SiO₂ (amorphous, 4.1 surface F per nm²), surface Si atom (bonded to F and 2 O, and to O of the adsorbate; 1.2 Å below the adsorbate-free surface's top heavy atom) beside reacted butanal (inserted into a surface Si-O bond), adsorbed at an areal density of 0.69/nm² by PBEsol ΔSCF on r²SCAN+rVV10 geometries (remark: its lab check passed, but had no case like this; one small patch, and a learned potential made the glass; the surface is metastable, as it has a lower form; other products may be lower) => silicon 2p3/2 ionisation energy referred to the adsorbate-free surface's vacuum level after calibration against a single measured line 109.16 eV, Si 2p3/2 binding energy shift relative to the substrate peak -0.09 eV
bare Si(100), with buckled dimers (p(2×2)), surface Si atom (bonded to 3 Si, and to C of the adsorbate; 0.3 Å below the adsorbate-free surface's top heavy atom; one of 2 alike) beside reacted Pt(MeCp)Me3 (split into C8H13Pt (on Si) and CH3 (on Si)), coverage 0.85 per nm² by PBEsol ΔSCF on r²SCAN+rVV10 geometries (remark: its lab check passed, but had no case like this; other products may be lower) => silicon 2p3/2 ionisation energy referred to the adsorbate-free surface's vacuum level after calibration against a single measured line 104.53 eV, Si 2p3/2 binding energy shift relative to the substrate peak 0.19 eV